## CrNiTe2 in P-3m1, #164, (11-20) surface, film 4.0 angstroms in thickness
PET-OMat-S (machine-learned potential) results
surface energy σ: 0.2 J/m2

## ordered W0.5Mo0.5Te2 in Cm, #8, two-dimensional structure, 1-layer-thick film
rVV10 results
energy of cleavage: 0.4 J/m2

## AlCu2InO4 in P-3m1, #164
MACE-MPA-0 (machine-learned potential) results
stiffness matrix element C44: 23.85 GPa

## silicon dioxide in I-4, #82, (110) surface, film 6.3 angstroms in thickness
GGA-PBE results
electron affinity χ: 4.7 eV
experimental value: SiO2 (amorphous): electron affinity = 0.9 eV (300 K, approximate)

## vaesite (nickel disulfide), neutral nickel on the sulfur site (NiS), Ni-rich environment, 24 atoms per supercell
PET-OMat-S (machine-learned potential) results
energy of formation: 0.7 eV

## zinc-blende ZnSe in F-43m
HSE06@PBE results
computed largest energy gap near the Fermi level: 2.386 eV
computed energy separation between the highest filled and lowest empty states: 2.386 eV
experimental value: band gap = 2.7 eV (zincblende, 298 K)

## CdHgMgSe4Zn in Aem2, #39
PET-MAD-S 1.6 (machine-learned potential) results
average volume per atom: 27 Å3/atom

## NbS2Te2W in P-6m2, #187
rev-vdW-DF2 results
unit cell dimension a: 3.319 Å
lattice parameter c: 13.65 Å